Calculated properties

the hafnium niobium titanium carbide Hf2Nb2TiC5 in I4mm was studied in SCAN, where its mean density of states in a window of roughly ±0.2 eV centred on E_F equals 0.257 states/eV per atom.